{"formula": "Ge2TeSe", "case": "nanosheet", "xc": "DFT (LDA)", "energy of mixing from GeSe and GeTe as such sheets [meV/atom]": 14.12}
{"formula": "Ge4Te3Se", "case": "sheet", "xc": "vdW-DF-cx", "remark": "doubtful: it includes the strain energy of another functional's geometry", "energy of mixing from GeSe and GeTe as such sheets [meV/atom]": 9.729}